First-principles data

monoclinic PbLaO2Cl (P21/m); PBEsol+D3; V/N: 21.8 A^3/atom
tetragonal Sn4Au5Cu (I4); PET-MAD-S 1.6 (machine-learned potential); V/N: 20.9 A^3/atom